Ag as a dilute alloying solute in Zr6C5 (C2/m) was studied in r²SCAN, where its solution energy of Ag equals 3.38 eV, its solution energy of Ag at the solubility limit equals 3.39 eV and its lattice volume change per dissolved silver atom equals 15.7 Å^3.
Within r²SCAN, Ag as a dilute alloying solute in HfZr3N4 (R-3m) is found to have a solution energy of Ag of 1.83 eV, a solution energy of Ag at the solubility limit of 1.83 eV and a lattice volume change per dissolved silver atom of 3.6 Å^3.